First-principles data

## Ru [P6₃/mmc, no. 194], B-O interstitial pair, supercell of 96 sites, d(B–O) = 2.44 Å, 2 host neighbors in common, CN(B–Ru) = 6, CN(O–Ru) = 4
RPBE on rescaled r2SCAN geometries results
remark: not checked against measurements; may not be converged with the cell's size
E_bind (> 0 attractive, < 0 repulsive): -0.235 eV

## Mo [Im-3m], N-S pair (interstitial N and S on Mo's site), 108-site supercell
RPBE on rescaled r2SCAN geometries results
remark: not checked against measurements; the interaction reaches far, so further shells and periodic images may matter
binding energy Eb in the most energetically favorable arrangement identified (positive values indicate attraction): 1.001 eV

## Cu [Fm3̄m, no. 225], substitutional Ti-F pair (both on Cu sites), 108-site cell, d = 4.17 Å (sites 3.57 Å apart), no host neighbours in common
PBEsol on rescaled r2SCAN geometries results
remark: the same calculation in r2SCAN missed its lab check on indium's pairs in Cu and Ag
E_bind (> 0 attractive, < 0 repulsive): -0.071 eV